Simulation summary

Within ωB97M-V/SMD//B3LYP-D4 with no outer waters, [NbO(NH3)(OH)3(H2O)](aq) (distorted octahedral, singlet) is found to have a Wiberg bond order from Nb to ammonia of 0.32, a Wiberg bond order from Nb to oxo of 1.83, a lowest Wiberg bond order from Nb to hydroxide of 0.73, a highest Wiberg bond order from Nb to hydroxide of 0.79 and a Wiberg bond order from Nb to water of 0.17.